{"formula": "Zr2Al5Si(11-1)", "sg": "P2_1/m, no. 11", "xc": "DFT-r2SCAN", "E_surf [J m⁻²]": 1.6}
{"formula": "Mg2HfZr3N6(10-10)", "sg": "P3m1, no. 156", "xc": "DFT-r2SCAN", "E_surf [J m⁻²]": 1.7}
{"formula": "ZnSi2As2Te2(101)", "sg": "P-42_1m, no. 113", "xc": "DFT-r2SCAN", "E_surf [J m⁻²]": 0.4}
{"formula": "Y2ScIrS6", "sg": "P21/c", "case": "(001) surface", "xc": "DFT-r2SCAN", "E_surf [J m⁻²]": 0.8}
{"formula": "Pb3SbTe2(01-13)", "sg": "P-3m1, no. 164", "xc": "r2SCAN+rVV10", "E_surf [J m⁻²]": 0.4}
{"formula": "NiTe(12-32)", "sg": "R3m, no. 160", "case": "spin-unpolarized", "xc": "DFT-r2SCAN", "E_surf [J m⁻²]": 0.6}
{"formula": "LuZr2NbO8", "sg": "C2", "case": "(51-2) surface", "xc": "DFT-r2SCAN", "E_surf [J m⁻²]": 1.3}
{"formula": "HfGe4S6(101)", "sg": "P-1, no. 2", "xc": "r2SCAN+rVV10", "E_surf [J m⁻²]": 0.3}
{"formula": "TaNb2O3(100)", "sg": "P4/mmm, no. 123", "xc": "DFT-r2SCAN", "E_surf [J m⁻²]": 1.7}
{"formula": "TiNb2(010)", "sg": "P2_1/m, no. 11", "xc": "r2SCAN+rVV10", "E_surf [J m⁻²]": 2.4}
{"formula": "Sr6Nb7O21(21-31)", "sg": "R-3, no. 148", "xc": "r2SCAN+rVV10", "E_surf [J m⁻²]": 1.4}
{"formula": "Mn2FeGa(112)", "sg": "Imm2, no. 44", "xc": "DFT-r2SCAN", "E_surf [J m⁻²]": 1.7}
{"formula": "BeCdZn2P4(11-1)", "sg": "Pc, no. 7", "xc": "DFT-r2SCAN", "E_surf [J m⁻²]": 0.6}
{"formula": "Ca2TiGeO6", "sg": "R3", "case": "(0001) surface", "xc": "DFT-r2SCAN", "E_surf [J m⁻²]": 1.0}
{"formula": "LaFe6Ni2TlSb24(01-12)", "sg": "R-3, no. 148", "case": "spin-unpolarized", "xc": "DFT-r2SCAN", "remark": "may be polar", "E_surf [J m⁻²]": 0.9}
{"formula": "Os7Ga12Al12(111)", "sg": "Pm-3, no. 200", "xc": "DFT-r2SCAN", "remark": "may be polar", "E_surf [J m⁻²]": 1.5}
{"formula": "SrCu2Sn2Te4(110)", "sg": "Cm, no. 8", "xc": "r2SCAN+rVV10", "E_surf [J m⁻²]": 0.4}
{"formula": "LiFe2AlRh2O8(101)", "sg": "P4_32_12, no. 96", "xc": "r2SCAN+U", "E_surf [J m⁻²]": 1.7}
{"formula": "OsPS", "sg": "P21/c", "case": "(001) surface", "xc": "r2SCAN+rVV10", "E_surf [J m⁻²]": 1.8}
{"formula": "SmNiB4(011)", "sg": "Pbam, no. 55", "case": "spin-unpolarized", "xc": "DFT-r2SCAN", "E_surf [J m⁻²]": 1.8}
{"formula": "NbTeI(10-10)", "sg": "P31m, no. 157", "xc": "r2SCAN+rVV10", "E_surf [J m⁻²]": 0.5}
{"formula": "IrTaO4(111)", "sg": "P-42_1m, no. 113", "xc": "DFT-r2SCAN", "remark": "may be polar", "E_surf [J m⁻²]": 1.8}
{"formula": "MgSiN2(010)", "sg": "Pna2_1, no. 33", "xc": "DFT-r2SCAN", "E_surf [J m⁻²]": 2.0}
{"formula": "Li2BeSnTe4(001)", "sg": "I-42m, no. 121", "xc": "r2SCAN+rVV10", "E_surf [J m⁻²]": 0.5}
{"formula": "CsAsTe(102)", "sg": "P-42_1c, no. 114", "xc": "r2SCAN+rVV10", "remark": "perhaps lowered by a distortion", "E_surf [J m⁻²]": 0.2}
{"formula": "Sc2B2C", "sg": "R-3m", "case": "(01-15) surface", "xc": "DFT-r2SCAN", "E_surf [J m⁻²]": 1.7}
{"formula": "NaCu5V2S8(001)", "sg": "P-42m, no. 111", "xc": "DFT-r2SCAN", "remark": "may be polar", "E_surf [J m⁻²]": 0.3}
{"formula": "NbSeBr3(011)", "sg": "P2/c, no. 13", "xc": "r2SCAN+rVV10", "E_surf [J m⁻²]": 0.2}
{"formula": "Tl2Mg8Te9(221)", "sg": "Pm-3m, no. 221", "xc": "r2SCAN+rVV10", "E_surf [J m⁻²]": 0.4}
{"formula": "ScHf4C5", "sg": "I4/m", "case": "(310) surface", "xc": "DFT-r2SCAN", "E_surf [J m⁻²]": 1.8}
{"formula": "SrInSn4(001)", "sg": "Immm, no. 71", "xc": "DFT-r2SCAN", "E_surf [J m⁻²]": 0.5}
{"formula": "Pd2Ga2Al(10-10)", "sg": "P-3m1, no. 164", "xc": "DFT-r2SCAN", "E_surf [J m⁻²]": 1.3}